With r²SCAN+D3(BJ), we obtain for 1T-Gd2CCl2 (P-3m1) an electron effective mass of 0.34 m₀.

With DFT (PBEsol), we obtain for HfGa2F8 (C2/m) (remark: doubtful) an electron effective mass of 1.04 m₀.

Calculations on KTaO3 (Pm-3m) with HSE06 hybrid DFT yield an electron effective mass of 0.41 m₀. In the lab, it shows an electron mass of 0.8 m_e (perovskite, density-of-states, Seebeck coefficient).

With SCAN+rVV10, we obtain for Sc3Ga2N5 (I-4m2) (-1.2% biaxial strain in the (001) plane) an electron effective mass of 0.86 m₀.

Calculations on PbGeSeO6 (P312) with HSE06 hybrid DFT yield an electron effective mass of 0.41 m₀.

Calculations on CrFCl2 (Immm) ((001) in-plane biaxial strain of +2%) with SCAN (remark: doubtful) yield an electron effective mass of 1.22 m₀.

Calculations on MgHg2Zn3Te6 (Pmm2) (at 1 GPa) with DFT (PBEsol) yield an electron effective mass of 0.06 m₀.

With GLLB-SC, we obtain for B6As5Sb (Pm) ((100) in-plane biaxial strain of -2%) an electron effective mass of 0.30 m₀.

Calculations on SiSe2 (Ibam) (+1.5% strain along the [100] axis, no transverse cell relaxation) with r²SCAN+D3(BJ) (remark: doubtful: it relaxed to a cell whose proportions differ from the given one's by over 8%) yield an electron effective mass of 0.70 m₀.

Calculations on Ga3AlPAs3 (P3m1) ((10-10) in-plane biaxial strain of +2%) with DFT (PBEsol) yield an electron effective mass of 0.05 m₀.

Calculations on CsNa2P (Fm-3m) with HSE06 hybrid DFT (remark: doubtful) yield an electron effective mass of 0.33 m₀.

With DFT (PBEsol), we obtain for CsAgAu2Se2 (C2/c) an electron effective mass of 0.40 m₀.

Calculations on InScGe2O7 (C2) with DFT (PBEsol) yield an electron effective mass of 0.37 m₀.

With r²SCAN+rVV10, we obtain for HfSn2SSe5 (P3m1) an electron effective mass of 0.40 m₀.

With WC, we obtain for In3Al2PSb4 (C2) ((001) in-plane biaxial strain of -1.5%) an electron effective mass of 0.05 m₀.

Calculations on C7H7IO4 (P-1) with r²SCAN+D3(BJ) (remark: doubtful) yield an electron effective mass of 7.42 m₀.

With HSE06+D3(BJ), we obtain for C10H11NTe (P-1) an electron effective mass of 2.16 m₀.

With MS-PBEl, we obtain for C4H10Se (P1) (lattice fixed to that of C4H10S) an electron effective mass of 0.98 m₀.

With HSE06 hybrid DFT, we obtain for Ag2AlGaSTe3 (P1) an electron effective mass of 0.15 m₀.

Calculations on RbKAgAs (P21/m) with SOGGA yield an electron effective mass of 0.26 m₀.

With DFT (PBEsol), we obtain for Cu2MnZrS4 (Fmm2) an electron effective mass of 0.89 m₀.

With rVV10, we obtain for C10H24As2O4 (C2/m) (remark: doubtful) an electron effective mass of 1.59 m₀.

Calculations on CsK2InBr4 (I4/mmm) (pressurized to 1 GPa) with DFT-LDA yield an electron effective mass of 0.47 m₀.

Calculations on Rb2CdGeSe4 (I-4) (lattice fixed to that of K2CdGeSe4) with DFT-LDA yield an electron effective mass of 0.24 m₀.

Calculations on thortveitite (Sc2Si2O7) (pressurized to 2.5 GPa) with HSE06 hybrid DFT yield an electron effective mass of 1.75 m₀.

Calculations on InIrF6 (R-3) with DFT-LDA yield an electron effective mass of 0.59 m₀.

With OFR2, we obtain for Ba3GeO5 (P-43m) an electron effective mass of 0.41 m₀.

With DFT (PBEsol), we obtain for Li2HCl (R-3m) (+2% biaxial strain in the (0001) plane) an electron effective mass of 0.47 m₀.

With mBJ, we obtain for KIrTe2 (P-3m1) an electron effective mass of 0.37 m₀.

Calculations on Al2GeSe (I-42d) ((001) in-plane biaxial strain of -0.8%) with HSE06 hybrid DFT yield an electron effective mass of 0.33 m₀.

Calculations on Na4TeO5 (I4) with HSE06 hybrid DFT yield an electron effective mass of 0.48 m₀.

Calculations on BaPbSn2O6 (Pmm2) with r2SCAN meta-GGA yield an electron effective mass of 0.25 m₀.